Calculated properties

Within optB86b-vdW on r2SCAN geometries, osmium diffusion by exchange with a vacancy in molybdenum mononitride (No. 62) (Mo-site substitution plus Mo vacancy, b < c < a cell convention) (remark: the same calculation in r2SCAN missed its lab check; the perfect host can distort, which makes this less sure) is found to have an activation energy of diffusion at a fixed vacancy concentration of 2.78 eV.
Within r2SCAN molecular dynamics, one impact of a neutral 25 eV Ar atom on initially bare TiN(100), after adding 8.4 Cl per nm² (perpendicular impact 0.1 Å from the topmost atom (Cl), trajectory 0.10 Å from Cl at +2.2 Å relative to the top and 0.10 Å from Ti at the top, substrate T = 0 K, at the time of greatest force on the projectile) (remark: one trajectory, not a mean) is found to have a force on the projectile of 31.6 eV/Å, a distance from the projectile to the nearest Cl atom of 1.59 Å, a depth of the projectile (below the host's highest atom, negative above it) of -3.46 Å and a kinetic energy of the projectile of 4.44 eV.
Within PBEsol with a finer k-mesh on r2SCAN+rVV10 geometries, the short-circuited Ru(0001)/Pca2_1-HfO₂(001)/Ru(0001) heterostructure (8 cation planes thick, hcp Ru strained to fit the film, abrupt single-domain model, polarization counted from cubic fluorite, polarized from bottom to top, with one O moved from the film's outermost layer into the electrode at the bottom interface, one per 79 Å², neutral cell) (remark: the same calculation in r2SCAN+rVV10 missed its lab check; the electrode is strained by up to 6.4%; the moved atom left the layer that it was put in) is found to have an energy to move that O into the electrode of 3.43 eV.
an added nitrogen atom in amorphous Ru₃₇Ta₃₇N₂₆ (mean of the supercells, without zero-point correction) was studied in DFT-r2SCAN (remark: not checked against measurements; exchange with the host's own atoms wasn't searched, and may be easier; for H in metallic glasses such barriers are mostly above the measured ones; a learned potential made the glass), where its activation energy of permeation (per atom, from N2 gas) equals 0.92 eV and its activation energy of diffusion equals 2.19 eV.
Within rev-vdW-DF2//r2SCAN+rVV10, initially bare α-Al2O3(1-102), after replacing 6.6 O per nm² by 2 F each (1.22 nm² cell) (remark: a rebuilt layer, which a real surface needn't reach) is found to have a shift of the vacuum level from the unmodified surface (against the potential deep in the slab) of 2.29 eV.
In–N bond cleavage in InCl₂(H₂O)-NHIn(OH)₂(H₂O) (a cluster model of InN) by HF in aqueous solution (3 added explicit waters, c(etchant) = 1 mol/L, via initial addition of the new group to the metal) was studied in r2SCAN-D4/SMD//B3LYP-D4 (remark: this method missed its lab check; the change with temperature is unreliable; the metal has fewer neighbors than in many solids, so may react far more easily than its film; the metal may hold too few waters; ωB97M-V's barriers on metals are below measured ones; forms with a further bridge, which can be much lower, were left out), where its log10 of the Eyring rate per bond in s⁻¹ (80 °C, 1 mol/L of etchant) equals 5.1.
A vacancy of N next to interstitial H in beta-Si3N4 (P63/m) (on the N site with 3 Si neighbours at a mean 1.74 Å, net spin 0 μB at charge 0 and 1 μB at charge -1, in a metastable form at charge 0) was studied in DD-r2SCAN (remark: one charge is never the lowest (negative U); such values missed their lab check), where its relaxation energy (charge 0, from the geometry of charge -1) equals 1.54 eV and its relaxation energy (charge -1, from the geometry of charge 0) equals 1.46 eV.
a near-interface Ge vacancy in SiO₂/Si₀.₅Ge₀.₅(001) (Si₀.₅Ge₀.₅ pseudomorphic to Si) (4.9 Å into Si₀.₅Ge₀.₅ from interface no. 2, site having 2 Ge and 2 Si atoms as bonding partners) was studied in DFT-HSE06 (remark: one site in one model), where its net spin moment (charge state +1) equals 1 μB, its shortest distance across the vacancy, Ge-Ge (charge state +1) equals 2.90 Å and its largest Hirshfeld spin of one atom, on Si (charge state +1) equals 0.46 μB.
gaseous Sn(O2CH) (name: (formato)tin) was studied in binary-encounter-Bethe (BEB) theory on Hartree-Fock orbitals with an ωB97M-V threshold (remark: this method missed its lab check), where its peak total electron-impact ionization cross section equals 8.40 Å².
The reaction SiH4(g) + H* → SiH3* + H2(g) (exchange with a surface group; the molecule's H atom bonds to the surface group's H atom, and the rest of the molecule stays on the surface) at a surface P atom on H-covered InP(001)-2×2 (one H on each dimer, 1.39 nm² cell) was studied in transition-state theory on ωB97M-V//r2SCAN+rVV10 (remark: not checked against measurements), where its log10 of the rate of crossing the barrier in s⁻¹ (from the gas at 1 Torr, per free site, 400 °C) equals -6.9, its log10 of the rate of crossing the barrier in s⁻¹ (from the gas at 1 Torr, per free site, 550 °C) equals -4.9, its log10 of the rate of crossing the barrier in s⁻¹ (from the gas at 1 Torr, per free site, 700 °C) equals -3.4, its log10 of the rate constant of crossing the barrier in s⁻¹ (from the adsorbed state, 400 °C) equals -0.6, its log10 of the rate constant of crossing the barrier in s⁻¹ (from the adsorbed state, 550 °C) equals 1.8 and its log10 of the rate constant of crossing the barrier in s⁻¹ (from the adsorbed state, 700 °C) equals 3.5.
An O atom (bonded to 1 In and 3 Zn; 3.21 Å from the defect) at interstitial H (charge -1; as a hydroxyl; nearest metals Zn at 2.6 Å, In at 2.7 Å, Ga at 2.8 Å, Zn at 2.8 Å and In at 2.8 Å) in amorphous multicomponent oxide with In, Ga and Zn cations in a mole ratio of 5:1:6 was studied in DFT-r2SCAN (remark: such values missed their lab check; a learned potential made the glass; it may ionize in a larger cell; metals trap two of the electrons, and in HSE06 such forms are almost never as stable as charge +1; the sign means little, as η is near 1), where its quadrupole coupling C_Q of ¹⁷O equals 2.51 MHz and its field-gradient asymmetry η equals 0.94.
Within r2SCAN with semicore states, an O atom (bonded to 1 In and 2 Ga at 1.84 to 2.29 Å) in amorphous multicomponent oxide with In, Ga and Zn cations in a mole ratio of 2:3:1 (quenched structure 7, no defects) (remark: such values missed their lab check; a learned potential made the glass) is found to have a quadrupole coupling C_Q of ¹⁷O of 5.61 MHz.